Computed values

We ran TPSS on barium hexafluorogermanate [R-3m] ((0001) in-plane biaxial strain of +2.4%, no out-of-plane cell relaxation) and found that its E_strained − E_unstrained is -1.509 meV atom⁻¹ and its direction-averaged in-plane stress σ_ip (positive for tension) is 2.281 GPa.
When SnSiGe₂ [Pmm2] is calculated with MACE-MPA-0 (machine-learned potential), the K_0 is 63 GPa.
Experiment gives ZnS (F-43m) a bulk modulus of 77.1 GPa (cubic). We ran DFT (LDA) on zinc-blende ZnS and found that its K_0 is 87 GPa.
When Ba₂TiSnO₆ [P4/mmm] (uniaxial [001] strain of -2.4%) is calculated with DFT-PBE, the theoretical bandgap energy is 2.3 eV.